MgK2S2 (space group Ibam, No. 72) was studied in HSE06 hybrid DFT, where its net magnetic moment equals 0.0 μB/atom.

tungsten silicide (space group C222, No. 21) was studied in r2SCAN meta-GGA, where its net magnetic moment equals 0.0 μB/atom.

W2TeSe3 (space group Pm) was studied in r²SCAN+rVV10, where its net magnetic moment equals 0.0 μB/atom.

Li3Au5 (space group Cmmm) was studied in r2SCAN meta-GGA, where its net magnetic moment equals 0.0 μB/atom.

Mo3CuBiO12 (space group P21/c, No. 14) was studied in r2SCAN meta-GGA, where its net magnetic moment equals 0.0 μB/atom.

NdLi3OTeSe (space group P4/nmm, No. 129) was studied in r²SCAN+rVV10 (remark: 4f moments left out), where its net magnetic moment equals 0.0 μB/atom.

Within rev-vdW-DF2, RbFrS (space group Pnma, No. 62) is found to have a net magnetic moment of 0.0 μB/atom.

Ac3BC2N (space group P2/m) was studied in r2SCAN meta-GGA, where its net magnetic moment equals 0.0 μB/atom.

rutile niobium(IV) oxide (space group P42/mnm, No. 136) was studied in r2SCAN meta-GGA, where its net magnetic moment equals 0.0 μB/atom.

ZnPt2Sc (space group Fm-3m, No. 225) was studied in r2SCAN meta-GGA, where its net magnetic moment equals 0.0 μB/atom.

NiMn4Sb2 (space group I4/mcm, No. 140) was studied in r2SCAN meta-GGA, where its net magnetic moment equals 2.3 μB/atom.

Within r2SCAN meta-GGA, WTa2Hf13C9N7 (space group P4/mmm, No. 123) is found to have a net magnetic moment of 0.0 μB/atom.

Li2NaGe3SeS5 (space group P-1, No. 2) was studied in HSEsol, where its net magnetic moment equals 0.0 μB/atom.

CdMgAg2I6 (space group R3, No. 146) was studied in HSE06 hybrid DFT, where its net magnetic moment equals 0.0 μB/atom.

Within r2SCAN meta-GGA, CdAg2O4 (space group I41/amd, No. 141) is found to have a net magnetic moment of 0.0 μB/atom.

Within r2SCAN meta-GGA, Ga12O17S (space group Cm) is found to have a net magnetic moment of 0.0 μB/atom.

Within r2SCAN meta-GGA, cadmium metasilicate (space group P-1, No. 2) is found to have a net magnetic moment of 0.0 μB/atom.

Within r2SCAN meta-GGA, V2Ga3La3O12 (space group Ia-3d, No. 230) (remark: the magnetic order is undecided) is found to have a net magnetic moment of 0.0 μB/atom.

Sr3LuB3O9 (space group P1, No. 1) was studied in HSE06 hybrid DFT, where its net magnetic moment equals 0.0 μB/atom.

Nb3Sc2Si4 (space group P41212, No. 92) was studied in r2SCAN meta-GGA, where its net magnetic moment equals 0.0 μB/atom.

Ni3CaO7 (space group R-3, No. 148) was studied in r²SCANh, where its net magnetic moment equals 0.0 μB/atom.

GaMgLaCaO5 (space group P212121, No. 19) was studied in HSE06 hybrid DFT, where its net magnetic moment equals 0.0 μB/atom.

Within r²SCAN+rVV10, Al2InAsP2 (space group Cmc21, No. 36) is found to have a net magnetic moment of 0.0 μB/atom.

VSrTeO6 (space group P312, No. 149) was studied in r2SCAN meta-GGA, where its net magnetic moment equals 0.0 μB/atom.